Simulation summary

B14CdSbTi8 in No. 164 by r²SCAN => volume 10.2 Å³ per atom
Cs2BeI4 in Pnma by HSE06 => calculated band gap 5.04 eV
SiSnSr2Zn2 in No. 59 by r²SCAN => bulk modulus 48 GPa
Ag2TiS3 in P3 by r²SCAN+rVV10 => shear modulus 19 GPa, Young's modulus 53 GPa
Mg7Zn2As2Te6 in P-3m1 by r²SCAN+rVV10 => density 4.99 g/cm³, energy above competing phases 21 meV/atom, cohesive energy 3.02 eV/atom
As3Be2SbSi2(210) surface in No. 5 by r²SCAN => surface energy 0.95 J/m²
ScZr3C3Cl2 in P3m1 by r²SCAN => calculated band gap 0.00 eV
Pt3Te8 in No. 148 by r²SCAN+rVV10 => density 9.66 g/cm³, energy above competing phases 84 meV/atom, cohesive energy 3.76 eV/atom, states at Fermi level 0.51 per eV per atom
Ruddlesden–Popper F2Fe2O5Sr3 by r²SCAN+U => volume 13.5 Å³ per atom
AgBiPb3Te5 in No. 8 by r²SCAN+rVV10 => density 8.14 g/cm³, energy above competing phases 38 meV/atom, cohesive energy 3.09 eV/atom
HfMo3O48TaY23 in No. 1 by r²SCAN => shear modulus 73 GPa, Young's modulus 190 GPa
Ge5Na2Ni3(021) surface in No. 72, NM calculation by r²SCAN+rVV10 => surface energy 0.96 J/m²